Calculations on an isolated neutral B–Hf atom pair (lowest-energy state found, classical scattering from the repulsive branch, Hf incident on B at rest, as a function of laboratory energy) with scalar-relativistic r2SCAN (remark: not checked against measurements) yield a nuclear stopping cross-section Sn(E) at E = 1751 eV of 466 eV Å², a nuclear stopping cross-section Sn(E) at E = 5253 eV of 820 eV Å², a nuclear stopping cross-section Sn(E) at E = 17512 eV of 1310 eV Å² and a nuclear stopping cross-section Sn(E) at E = 52535 eV of 1800 eV Å². Calculations on an isolated neutral S–Co atom pair (lowest-energy state found, classical scattering from the repulsive branch, S incident on Co at rest, as a function of laboratory energy) with scalar-relativistic r2SCAN (remark: not checked against measurements) yield a nuclear stopping cross-section Sn(E) at E = 154 eV of 200 eV Å², a nuclear stopping cross-section Sn(E) at E = 463 eV of 371 eV Å², a nuclear stopping cross-section Sn(E) at E = 1544 eV of 640 eV Å² and a nuclear stopping cross-section Sn(E) at E = 4632 eV of 901 eV Å². With scalar-relativistic r2SCAN, we obtain for an isolated pair of neutral C and Cs atoms (lowest electronic state found, classical scattering by the repulsive part of the potential, Cs striking C at rest, by laboratory energy) (remark: not checked against measurements) a nuclear stopping cross-section Sn(E) at E = 1207 eV of 577 eV Å², a nuclear stopping cross-section Sn(E) at E = 3620 eV of 965 eV Å², a nuclear stopping cross-section Sn(E) at E = 12065 eV of 1490 eV Å² and a nuclear stopping cross-section Sn(E) at E = 36196 eV of 1930 eV Å². Calculations on an isolated neutral Y–Re atom pair (lowest-energy state found, classical scattering from the repulsive branch, Y incident on Re at rest, as a function of laboratory energy) with scalar-relativistic r2SCAN (remark: not checked against measurements) yield a nuclear stopping cross-section Sn(E) at E = 148 eV of 310 eV Å², a nuclear stopping cross-section Sn(E) at E = 443 eV of 624 eV Å², a nuclear stopping cross-section Sn(E) at E = 1477 eV of 1220 eV Å² and a nuclear stopping cross-section Sn(E) at E = 4432 eV of 2030 eV Å². With scalar-relativistic r2SCAN, we obtain for an isolated neutral Ne–Si atom pair (lowest-energy state found, classical scattering from the repulsive branch, Ne incident on Si at rest, as a function of laboratory energy) (remark: not checked against measurements) a nuclear stopping cross-section Sn(E) at E = 172 eV of 184 eV Å², a nuclear stopping cross-section Sn(E) at E = 516 eV of 319 eV Å², a nuclear stopping cross-section Sn(E) at E = 1719 eV of 434 eV Å² and a nuclear stopping cross-section Sn(E) at E = 5156 eV of 518 eV Å². With scalar-relativistic r2SCAN, we obtain for an isolated neutral Ti–Te atom pair (lowest-energy state found, classical scattering from the repulsive branch, Ti incident on Te at rest, as a function of laboratory energy) (remark: not checked against measurements) a nuclear stopping cross-section Sn(E) at E = 138 eV of 259 eV Å², a nuclear stopping cross-section Sn(E) at E = 413 eV of 472 eV Å², a nuclear stopping cross-section Sn(E) at E = 1375 eV of 799 eV Å² and a nuclear stopping cross-section Sn(E) at E = 4125 eV of 1230 eV Å². With scalar-relativistic r2SCAN, we obtain for an isolated neutral Cr–Ru atom pair (lowest-energy state found, classical scattering from the repulsive branch, Cr incident on Ru at rest, as a function of laboratory energy) (remark: not checked against measurements) a nuclear stopping cross-section Sn(E) at E = 151 eV of 243 eV Å², a nuclear stopping cross-section Sn(E) at E = 454 eV of 477 eV Å², a nuclear stopping cross-section Sn(E) at E = 1514 eV of 918 eV Å² and a nuclear stopping cross-section Sn(E) at E = 4543 eV of 1440 eV Å². Calculations on an isolated neutral Mg–Zr atom pair (lowest-energy state found, classical scattering from the repulsive branch, Zr incident on Mg at rest, as a function of laboratory energy) with scalar-relativistic r2SCAN (remark: not checked against measurements) yield a nuclear stopping cross-section Sn(E) at E = 475 eV of 588 eV Å², a nuclear stopping cross-section Sn(E) at E = 1426 eV of 968 eV Å², a nuclear stopping cross-section Sn(E) at E = 4753 eV of 1570 eV Å² and a nuclear stopping cross-section Sn(E) at E = 14260 eV of 2190 eV Å².